DFT results

Crystal	Theory	Remark	Result
film of fcc Au(111) on orthorhombic SiS2(010)	r²SCAN+rVV10	this method failed a lab check: work of separation	work of separation W_sep 0.347 J/m^2
film of cubic GeTe(100) on rock-salt NiO(100)	r²SCAN+rVV10	-	work of separation W_sep 0.967 J/m^2; closest atomic contact across the interface 2.61 Å; potential step due to the interface dipole -0.288 eV